Calculated properties

Formula  System  Theory  Remark  Intensity-weighted mean harmonic frequency [cm-1]
α-cristobalite SiO2(101) with 4.9 single silanols per nm²  band of the Si-O stretch of OH bonded to Si (2 modes per cell) at the reacting site after the step O-HfBr3* + NH3 → O-HfBr2(NH2)* + HBr (earlier: HfBr4 binds at O-H and loses Br as HBr), 1.6 nm² cell  PBEsol  such values missed their lab check in r2SCAN+rVV10; another conformer than in r2SCAN+rVV10; the product may have lower forms  961